Simulation summary

ordered In0.5Ga0.5Sb (P3m1) was studied in PET-MAD-S 1.6 (machine-learned potential), where its G_H equals 24.62 GPa, its isotropic Young's modulus in the Voigt–Reuss–Hill (VRH) scheme equals 62.35 GPa, its elastic modulus C11 equals 79.66 GPa, its elastic modulus C12 equals 29.91 GPa, its elastic modulus C13 equals 21.43 GPa and its elastic modulus C33 equals 95.42 GPa.